Simulation summary

According to r2SCAN+rVV10, Cs<sub>3</sub>NbTe<sub>2</sub>S<sub>2</sub> in Fmm2 has a formation enthalpy of -1.2 eV per atom. At the r2SCAN meta-GGA level, La2Rh3 in Fdd2 shows a formation enthalpy of -0.7 eV per atom. At the r2SCAN meta-GGA level, CsIn(SO<sub>4</sub>)<sub>2</sub> in P-3 shows a formation enthalpy of -1.8 eV per atom. According to r2SCAN meta-GGA, Ac<sub>3</sub>PtO<sub>6</sub> (actinium platinum oxide) in P2/m has a formation enthalpy of -2.9 eV per atom. According to r2SCAN meta-GGA, LaNi<sub>2</sub>Sn intermetallic in Pmma has a formation enthalpy of -0.5 eV per atom. According to r2SCAN meta-GGA, La<sub>2</sub>Ni<sub>4</sub>PdGa<sub>3</sub> intermetallic in P-4m2 has a formation enthalpy of -0.5 eV per atom. At the r2SCAN meta-GGA level, Ti<sub>3</sub>CoIr<sub>2</sub> intermetallic in Cmmm shows a formation enthalpy of -0.8 eV per atom. According to r2SCAN meta-GGA, TiSnSb (titanium tin antimonide) in Fddd has a formation enthalpy of -0.3 eV per atom.